Relaxed structures from a DFT study of S on P's site at the perfect screw dislocation in InP (F-43m)

They can include metastable forms and reference structures, such as a clean host or a free molecule. Learned potentials proposed many of the starting structures, and made any amorphous part.

The defect in the dipole's cell (In288P287S, charge -1), relaxed in r2SCAN:
576
Lattice="22.1075 -20.4519 2.0873 21.4886 20.4519 -2.0897 0 0 16.707" pbc="T T T"
In 31.322 10.637 -1.013
P 14.398 9.729 -0.817
P 28.897 9.839 -0.791
In 14.393 7.173 -0.716
P 26.498 6.419 -0.6
P 21.652 9.802 -0.571
In 16.806 10.593 -0.644
In 24.061 10.675 -0.611
P 16.807 13.147 -0.613
In 26.462 14.112 -0.635
P 19.254 6.372 -0.548
In 21.661 7.245 -0.524
P 24.054 13.234 -0.539
In 19.208 14.024 -0.511
In 19.283 3.82 -0.389
P 19.188 16.577 -0.35
In 21.583 17.464 -0.323
In 42.358 0.415 0.026
P 21.492 20.01 -0.022
In 35.08 0.303 0.056
In 6.021 0.501 0.109
P 26.755 -3.798 0.396
In 14.698 -3.078 0.41
In 31.312 0.499 0.429
P 5.918 3.04 0.416
In 29.168 -2.906 0.478
In 37.41 3.756 0.481
P 12.347 -4.05 0.739
P 35.028 2.854 0.719
In 8.326 3.853 0.676
P 31.638 -7.197 0.84
In 12.284 -6.569 0.823
P 8.33 6.419 0.777
In 32.555 7.221 0.933
P 10.752 9.781 1.003
P 32.552 9.789 1.04
In 10.748 7.217 1.122
P 9.838 -7.253 1.19
In 34.035 -6.339 1.217
In 13.177 10.589 1.236
P 34.002 -3.763 1.287
P 30.111 6.511 1.272
In 27.693 10.704 1.324
P 13.231 2.888 1.373
In 30.131 3.974 1.358
P 15.62 6.332 1.406
P 27.696 13.268 1.417
P 11.149 -0.615 1.52
In 18.029 7.199 1.524
In 25.286 7.278 1.488
P 18.024 9.755 1.458
P 25.281 9.838 1.465
In 20.432 10.629 1.518
In 15.589 13.991 1.468
P 4.945 -3.781 1.646
In 36.431 -3.044 1.649
In 7.343 -2.876 1.566
P 27.744 3.02 1.647
In 15.63 3.775 1.574
P 22.876 6.404 1.57
P 20.424 13.185 1.572
In 22.828 14.062 1.569
P 20.493 2.964 1.73
In 22.896 3.846 1.722
P 22.797 16.616 1.745
In 13.459 0.38 1.999
In 20.586 0.418 2.042
In 27.703 0.451 1.977
P 18.194 -0.47 2.101
P 36.348 -0.507 2.105
P 25.325 -0.416 2.059
In 38.743 0.391 2.127
In 2.38 0.458 2.085
P 7.239 -0.354 2.173
P 20.804 -17.487 2.412
In 23.203 -16.599 2.416
P 23.101 -3.837 2.381
In 18.282 -3.019 2.377
In 25.505 -2.95 2.431
P 15.883 -3.897 2.523
P 38.667 2.931 2.526
In 4.717 3.879 2.522
P 23.182 -14.044 2.566
In 18.331 -13.259 2.614
In 25.589 -13.172 2.642
In 20.738 -9.824 2.613
P 20.73 -7.267 2.555
In 23.137 -6.389 2.559
P 15.925 -14.129 2.728
P 18.33 -10.698 2.673
P 25.593 -10.612 2.667
P 28.009 -7.172 2.71
In 15.894 -6.453 2.666
P 30.461 -3.735 2.684
In 11.038 -3.021 2.699
In 28.001 -9.729 2.805
P 9.553 3.124 2.836
In 13.486 -9.862 2.893
P 13.49 -7.305 2.926
In 30.431 -6.306 2.886
In 33.789 3.798 2.871
P 33.781 6.365 2.982
In 9.486 0.589 3.09
In 31.332 10.671 3.164
P 35.293 -7.311 3.276
In 8.628 -6.332 3.322
In 31.221 0.653 3.259
P 11.986 6.343 3.262
P 31.346 3.192 3.45
In 11.989 3.774 3.387
In 28.894 7.32 3.39
P 14.394 9.743 3.362
P 28.902 9.875 3.399
P 8.664 -3.756 3.519
In 32.85 -2.981 3.461
In 14.4 7.185 3.464
In 16.806 10.595 3.534
In 26.46 14.099 3.537
P 19.245 6.353 3.631
P 26.491 6.445 3.577
P 21.649 9.792 3.606
In 24.058 10.666 3.567
P 16.805 13.151 3.565
P 24.053 13.224 3.637
P 37.698 -3.911 3.701
P 16.853 2.917 3.714
In 26.509 3.886 3.705
In 21.654 7.233 3.653
In 19.209 14.026 3.667
In 40.088 -3.022 3.841
In 3.706 -2.948 3.78
P 24.107 3.008 3.828
In 19.264 3.796 3.793
P 19.187 16.58 3.833
In 21.582 17.469 3.862
P 40.028 -0.475 4.147
P 21.781 -0.447 4.147
P 28.982 -0.343 4.091
In 16.894 0.38 4.129
In 24.15 0.461 4.12
P 14.455 -0.489 4.246
P 3.537 -0.413 4.164
In 42.408 0.418 4.183
In 5.908 0.457 4.248
P 21.483 20.015 4.178
In 35.262 0.384 4.279
In 21.891 -2.992 4.448
P 24.425 -17.449 4.485
In 19.58 -16.646 4.529
P 19.493 -3.877 4.476
In 19.52 -6.43 4.641
P 26.738 -3.781 4.569
In 14.635 -3.035 4.586
In 29.138 -2.865 4.641
P 5.943 3.019 4.596
P 19.558 -14.088 4.687
P 26.803 -14.018 4.736
In 21.963 -13.21 4.662
P 21.958 -10.651 4.705
In 24.368 -9.777 4.741
P 17.116 -7.303 4.739
P 24.361 -7.219 4.668
P 32.937 -0.597 4.709
In 37.433 3.776 4.665
In 17.121 -9.859 4.775
In 26.771 -6.338 4.763
In 14.712 -13.278 4.851
In 29.211 -13.166 4.92
P 14.716 -10.723 4.939
P 29.212 -10.612 4.909
P 12.194 -3.777 4.889
P 35.035 2.898 4.877
In 8.325 3.964 4.898
P 31.64 -7.247 5.014
In 12.232 -6.372 4.993
P 8.316 6.495 4.968
In 31.634 -9.804 5.138
In 32.539 7.226 5.111
P 10.755 9.784 5.184
P 32.546 9.792 5.214
In 10.755 7.225 5.297
P 9.834 -7.212 5.372
In 34.089 -6.554 5.37
P 34.152 -4.035 5.42
In 13.184 10.57 5.441
P 30.106 6.481 5.458
In 27.679 10.71 5.511
P 13.213 2.826 5.587
In 30.093 3.927 5.558
P 15.61 6.312 5.587
P 18.022 9.748 5.634
P 25.274 9.834 5.648
P 27.677 13.265 5.603
In 7.366 -2.921 5.719
In 18.022 7.188 5.701
In 25.278 7.274 5.675
In 20.431 10.626 5.695
P 20.428 13.185 5.749
In 15.595 13.983 5.654
In 22.835 14.066 5.745
P 4.954 -3.798 5.817
In 36.502 -3.079 5.805
P 27.698 3.052 5.813
In 15.616 3.747 5.766
P 22.87 6.405 5.751
P 20.496 2.964 5.908
In 22.898 3.85 5.904
P 22.811 16.622 5.919
In 9.46 0.552 6.039
In 27.724 0.504 6.103
P 18.188 -0.482 6.203
P 36.558 -0.546 6.232
P 25.344 -0.4 6.228
In 20.57 0.416 6.194
P 7.121 -0.414 6.302
In 38.891 0.391 6.288
In 2.381 0.456 6.303
In 13.354 0.344 6.433
In 18.267 -3.026 6.539
P 20.812 -17.488 6.588
In 23.207 -16.605 6.59
P 23.104 -3.832 6.567
In 25.504 -2.935 6.614
P 23.185 -14.049 6.742
P 20.731 -7.262 6.74
In 23.138 -6.386 6.741
P 15.871 -3.91 6.657
P 38.687 2.921 6.697
In 4.715 3.877 6.676
In 18.336 -13.25 6.794
In 25.591 -13.175 6.821
P 25.584 -10.62 6.842
In 20.74 -9.82 6.795
In 15.891 -6.465 6.826
P 30.403 -3.809 6.815
P 15.93 -14.115 6.917
P 18.332 -10.691 6.858
P 27.988 -7.207 6.878
In 13.48 -9.863 7.031
In 27.997 -9.764 6.976
P 13.478 -7.305 7.024
In 30.407 -6.365 7.048
P 32.941 -0.617 6.968
P 9.542 2.987 6.967
In 33.735 3.773 7.045
In 11.043 -3.128 7.132
P 33.763 6.346 7.151
In 31.321 10.648 7.347
In 32.835 -3.144 7.377
P 11.97 6.34 7.437
P 35.302 -7.337 7.503
In 8.607 -6.35 7.516
In 11.941 3.775 7.54
P 11.149 -0.612 7.612
P 31.315 3.041 7.584
In 14.393 7.167 7.646
In 28.885 7.317 7.56
P 14.398 9.722 7.553
P 28.892 9.866 7.576
P 8.614 -3.791 7.734
In 16.807 10.586 7.713
In 24.061 10.676 7.749
P 16.808 13.141 7.747
In 26.463 14.111 7.725
P 19.254 6.372 7.811
P 26.488 6.435 7.761
In 21.662 7.245 7.836
P 21.652 9.802 7.788
P 24.054 13.235 7.82
In 19.211 14.02 7.845
P 37.696 -3.919 7.902
P 16.887 2.931 7.899
In 26.512 3.876 7.917
In 40.085 -3.029 8.029
In 3.722 -2.936 7.952
P 24.105 3.005 8.013
In 19.284 3.819 7.972
P 19.191 16.573 8.013
In 21.586 17.461 8.036
P 28.837 -0.437 8.216
In 35.134 0.322 8.199
P 3.626 -0.398 8.349
P 21.753 -0.438 8.326
In 17.101 0.403 8.307
In 24.144 0.455 8.292
P 21.495 20.006 8.345
P 14.769 -0.534 8.399
P 40.011 -0.487 8.376
In 42.385 0.416 8.387
In 31.159 0.583 8.358
In 6.025 0.5 8.466
In 21.877 -2.985 8.626
P 24.421 -17.447 8.667
In 19.591 -16.639 8.708
P 19.474 -3.868 8.651
P 26.731 -3.809 8.742
In 21.967 -13.212 8.838
P 24.356 -7.23 8.846
In 19.507 -6.424 8.819
In 14.7 -3.076 8.766
In 29.142 -2.933 8.815
P 5.919 3.039 8.773
In 37.401 3.734 8.822
P 19.562 -14.086 8.863
P 26.805 -14.018 8.916
P 21.959 -10.656 8.882
In 24.367 -9.785 8.921
P 17.098 -7.294 8.92
In 26.765 -6.36 8.938
In 14.692 -13.266 9.03
In 17.105 -9.855 8.955
P 34.997 2.82 9.007
In 8.327 3.853 9.032
In 29.207 -13.148 9.131
P 14.688 -10.699 9.115
P 29.212 -10.596 9.099
P 12.348 -4.046 9.095
P 8.331 6.419 9.134
P 31.635 -7.234 9.189
In 12.287 -6.565 9.18
In 31.641 -9.796 9.32
In 32.554 7.222 9.294
P 10.751 9.781 9.364
P 32.551 9.788 9.396
P 9.838 -7.244 9.547
In 34.058 -6.445 9.531
P 34.074 -3.881 9.526
In 10.748 7.218 9.479
P 30.114 6.494 9.621
In 13.173 10.599 9.602
P 13.231 2.89 9.73
In 30.141 3.957 9.708
In 27.692 10.707 9.698
P 15.617 6.337 9.77
P 18.022 9.757 9.819
P 25.28 9.84 9.827
P 27.697 13.27 9.779
In 15.58 14 9.817
In 7.343 -2.876 9.923
P 11.149 -0.613 9.875
In 15.629 3.779 9.934
P 22.876 6.404 9.932
In 18.028 7.201 9.882
In 25.284 7.281 9.856
In 20.429 10.631 9.876
P 20.42 13.187 9.933
In 22.825 14.063 9.927
P 4.946 -3.782 10.005
In 36.466 -3.033 9.971
P 27.752 3.007 9.985
P 20.498 2.963 10.092
In 22.9 3.847 10.091
P 22.793 16.616 10.106
In 27.709 0.437 10.322
P 36.286 -0.5 10.358
P 25.329 -0.42 10.411
In 13.458 0.382 10.355
In 20.591 0.419 10.419
In 38.706 0.37 10.444
In 2.381 0.457 10.445
P 18.198 -0.47 10.465
P 7.24 -0.354 10.531
P 23.103 -3.839 10.737
In 18.283 -3.019 10.737
P 20.808 -17.488 10.772
In 23.206 -16.6 10.774
In 25.509 -2.954 10.793
P 23.18 -14.045 10.923
P 20.727 -7.27 10.91
In 23.135 -6.391 10.916
P 15.884 -3.897 10.88
P 38.641 2.91 10.875
In 4.718 3.881 10.879
In 18.323 -13.269 10.968
In 25.587 -13.176 10.998
P 18.325 -10.707 11.027
P 25.587 -10.617 11.021
In 20.733 -9.829 10.969
In 15.894 -6.454 11.022
P 30.433 -3.782 11.001
P 15.914 -14.147 11.077
P 27.996 -7.187 11.06
In 11.038 -3.019 11.054
In 13.486 -9.864 11.25
In 27.995 -9.742 11.159
In 30.418 -6.345 11.231
In 31.249 0.585 11.181
P 9.554 3.127 11.191
In 33.785 3.757 11.206
P 13.49 -7.307 11.282
P 33.781 6.33 11.326
In 9.487 0.591 11.445
In 31.332 10.659 11.524
In 32.869 -3.159 11.624
P 11.985 6.35 11.62
P 35.278 -7.298 11.652
In 8.629 -6.331 11.681
In 11.989 3.779 11.742
P 14.384 9.764 11.731
P 31.369 3.075 11.754
In 14.395 7.202 11.824
In 28.913 7.281 11.759
P 28.909 9.845 11.758
P 8.665 -3.756 11.876
P 26.502 6.429 11.933
In 16.8 10.608 11.89
In 24.056 10.667 11.926
P 16.79 13.165 11.922
In 26.458 14.101 11.895
P 19.245 6.354 11.987
In 21.652 7.235 12.01
P 21.648 9.793 11.962
P 24.052 13.225 11.994
In 19.197 14.035 12.023
P 37.677 -3.901 12.053
In 3.703 -2.948 12.138
P 16.854 2.917 12.069
In 26.538 3.868 12.062
In 40.072 -3.019 12.194
P 24.13 3 12.186
In 19.264 3.798 12.151
P 19.166 16.589 12.193
In 21.565 17.471 12.217
S 32.973 -0.771 12.333
P 29.096 -0.35 12.372
P 39.984 -0.473 12.488
P 3.537 -0.414 12.523
P 21.819 -0.443 12.513
In 16.892 0.38 12.488
In 42.373 0.415 12.533
In 24.204 0.453 12.503
P 21.463 20.018 12.526
P 14.453 -0.49 12.601
In 35.215 0.335 12.612
In 5.907 0.459 12.605
P 24.426 -17.449 12.843
P 19.501 -3.877 12.832
In 21.901 -2.99 12.808
In 19.558 -16.657 12.882
P 26.774 -3.772 12.917
In 14.634 -3.036 12.941
P 19.548 -14.097 13.041
In 21.955 -13.214 13.017
P 24.368 -7.215 13.022
In 19.521 -6.431 12.997
In 29.192 -2.863 13
P 5.945 3.022 12.951
In 37.393 3.737 13.023
P 26.805 -14.016 13.092
P 21.957 -10.654 13.059
In 17.117 -9.866 13.131
In 24.367 -9.775 13.097
P 17.117 -7.308 13.094
In 26.78 -6.329 13.119
In 14.708 -13.296 13.205
P 12.194 -3.781 13.244
P 34.988 2.845 13.229
In 29.212 -13.16 13.275
P 14.714 -10.738 13.292
P 29.214 -10.605 13.264
In 12.231 -6.377 13.348
In 8.327 3.97 13.253
P 8.318 6.503 13.323
P 31.639 -7.228 13.371
In 31.634 -9.785 13.495
In 32.548 7.19 13.471
P 10.752 9.803 13.541
P 32.548 9.763 13.566
P 9.834 -7.221 13.728
In 34.073 -6.47 13.737
In 10.756 7.241 13.653
P 34.078 -3.944 13.779
P 30.134 6.382 13.803
In 13.169 10.625 13.8
P 13.212 2.827 13.939
In 30.162 3.799 13.943
P 15.61 6.314 13.937
In 27.683 10.699 13.861
In 25.284 7.264 14.027
P 18.02 9.753 13.985
P 25.276 9.826 13.999
In 20.428 10.631 14.048
P 27.678 13.256 13.954
In 15.577 14.006 14.012
In 36.461 -3.053 14.149
In 7.365 -2.921 14.073
In 15.613 3.749 14.117
P 22.874 6.401 14.103
In 18.019 7.194 14.053
P 20.424 13.189 14.099
In 22.83 14.069 14.097
P 4.953 -3.797 14.173
P 27.733 3.025 14.167
P 20.503 2.962 14.259
In 22.907 3.846 14.253
P 22.807 16.625 14.268
In 9.46 0.554 14.394
In 20.581 0.414 14.546
In 27.895 0.487 14.469
P 18.196 -0.484 14.554
P 36.457 -0.539 14.63
P 25.465 -0.392 14.589
In 38.807 0.365 14.63
P 7.122 -0.414 14.656
In 2.366 0.458 14.654
In 13.35 0.343 14.786
P 20.797 -17.49 14.94
In 23.196 -16.605 14.942
P 23.129 -3.825 14.92
In 18.269 -3.028 14.892
P 15.872 -3.914 15.01
In 25.537 -2.933 14.966
In 4.712 3.881 15.027
P 23.184 -14.048 15.095
In 18.321 -13.266 15.15
In 20.736 -9.823 15.15
P 20.736 -7.263 15.094
In 23.146 -6.382 15.095
P 38.665 2.907 15.054
In 25.591 -13.169 15.174
P 18.328 -10.702 15.212
P 25.592 -10.611 15.195
P 28.01 -7.182 15.233
In 15.889 -6.47 15.18
P 30.456 -3.741 15.182
P 15.914 -14.145 15.272
In 28.005 -9.741 15.33
P 9.543 2.99 15.32
In 13.478 -9.876 15.385
P 13.476 -7.315 15.377
In 30.427 -6.298 15.401
In 11.041 -3.13 15.485
In 33.714 3.714 15.456
P 33.766 6.307 15.513
P 33.009 -0.387 15.585
In 32.863 -2.875 15.774
P 11.97 6.344 15.787
P 35.268 -7.27 15.881
In 8.606 -6.355 15.869
In 11.941 3.778 15.892
In 28.905 7.281 15.889
P 11.147 -0.613 15.965
P 31.323 2.944 16.036
P 8.614 -3.795 16.087
P 16.886 2.929 16.246
P 37.656 -3.898 16.26
In 3.718 -2.933 16.303
In 26.527 3.858 16.266
In 40.051 -3.021 16.389
P 24.115 2.998 16.359
In 24.184 0.447 16.622
P 14.766 -0.537 16.748
P 39.976 -0.477 16.723
P 3.622 -0.395 16.696
P 21.78 -0.436 16.668
P 28.956 -0.399 16.661
In 17.097 0.401 16.652
P 24.417 -17.445 17.017
P 19.481 -3.867 17.001
In 21.885 -2.983 16.972
In 19.568 -16.649 17.059
P 19.558 -14.092 17.216
In 21.962 -13.214 17.189
P 21.961 -10.656 17.234
P 24.366 -7.225 17.199
In 19.508 -6.424 17.17
P 26.808 -14.013 17.268
In 17.102 -9.859 17.308
In 24.37 -9.78 17.273
P 17.1 -7.297 17.272
In 26.777 -6.348 17.291
In 14.684 -13.28 17.387
In 29.209 -13.136 17.483
P 14.687 -10.708 17.468
P 29.218 -10.582 17.452
In 31.643 -9.763 17.675
